First-principles data

Calculations on CaMg5Zn2 (Immm, #71) with r²SCAN yield an average Bader volume per Ca atom of 16.7 Å³, an average Bader volume per Mg atom of 13.4 Å³ and an average Bader volume per Zn atom of 47.5 Å³.